DFT results

Compound & Symmetry & Case & Method & Remark & E$_{form}$ [eV per atom] \\
\hline
Fe4IrCoGe2 & P-4m2 & - & r2SCAN meta-GGA & - & -0.12 \\
NaLi2MoO4 & I-42m & - & DFT (PBEsol) & - & -1.98 \\
TiMo$_2$SiN$_2$ & P4mm & - & BEEF-vdW & - & -0.18 \\
ordered CuAl$_{0.5}$Ga$_{0.5}$O$_2$ & P-6m2 & - & r2SCAN meta-GGA & - & -1.89 \\
RuF₂Br₂ & Cmmm & - & rVV10 & not the ground state & -1.24 \\
RbLiGeF$_6$ & P312 & - & PBEsol+D3 & - & -2.97 \\
Au3BrI2 & Imm2 & - & DFT-LDA & - & -0.10 \\
SrCa$_3$MgIn$_3$ & R-3m & R-3m atomic arrangement with 50% mixed pairs & HSE06 hybrid DFT & doubtful: it includes the strain energy of another functional's geometry & -0.39 \\
La3TaS7 & Cmcm & - & r2SCAN+rVV10 & doubtful: it includes the strain energy of another functional's geometry & -2.12 \\
CuGe$_2$SeTe$_2$ & Imm2 & - & DFT (PBEsol) & doubtful: it relaxed to a cell whose proportions differ from the given one's by over 8% & -0.07 \\
Na$_2$ZnSnSSe$_3$ & Cm & - & PET-OMAD-S (machine-learned potential) & - & -0.72 \\
BaTiRuO6 & P-31c & - & SevenNet-0 (machine-learned potential) & - & -2.14 \\